First-principles data

* NiIr₂O₆ (space group P321, #150), (112̄1) facet: DFT (r2SCAN) adsorption energy of H by r2SCAN -1.83 eV, adsorption energy of O by r2SCAN 1.68 eV, adsorption energy of H less that of O by r2SCAN -3.50 eV